Formula & Case & Method & Remark & Greatest force pulling the departing fragment back [eV/Å] & Rise of the departing fragment at the greatest force [Å] \\
\hline
α-cristobalite SiO₂(101) with 4.9 ≡Si–OH per nm² and 4.9 added HF per nm² & recoil ejection of F from the surface, kick along the outward normal to the F atom, which has no covalent bonds to the surface and lies 1.97 Å below the highest atom, 1.63 nm² cell at 0 K, one trajectory after a recoil of 3.608 eV, the departing fragment being the kicked atoms with any ligands that hung on them, less any that have broken away & r2SCAN molecular dynamics & may be off, as the trajectory didn't conserve energy well & 4.99 & 0.50 \\